* HfIn15Bi16 [I-4m2]: HSE12 density of states within about 0.4 eV of the Fermi energy 0.273 states/eV per atom
* Mg2SiGeO6 [Cm]: DFT (LDA) (remark: doubtful: it includes the strain energy of another functional's geometry) ΔHf -2.59 eV atom⁻¹
* Y8Si3Te3Se [R-3m], neutral Se(Si), 30-atom supercell, referenced to the pure elements: PET-OMat-S (machine-learned potential) E_form -2.07 eV
* LuBiO3 (11-20) surface [R3c], 11.8 Å thick layer: hybrid DFT (HSE06) electron affinity χ 2.75 eV
* La2VIr4Si3 [P-4m2], neutral v(Ir) (site 2 of 3), 30-atom simulation cell: DFT (r2SCAN) mean outward displacement of first-shell atoms from the defect site -0.024 Å, maximum host-atom displacement 0.073 Å
* Fe2Pd8Au [C2/m]: MACE-MPA-0 (machine-learned potential) bulk modulus K 155 GPa
* γ-TiAl, Co(Al), 1-in-16 replacement: DFT (r2SCAN) spin polarization ratio near the Fermi energy 5.66 %, total spin magnetic moment of the cell 3.043 Bohr magnetons, largest local spin magnetic moment μ_spin 1.549 Bohr magnetons
* ordered AlAs0.5Sb0.5 (11-20) surface [P3m1], 10.4 Å thick layer: hybrid DFT (HSE06) mean nearest-neighbour distance 2.511 Å, geometric slab thickness excluding atomic radii 9.230 Å, minimum atomic pair distance r_min 2.389 Å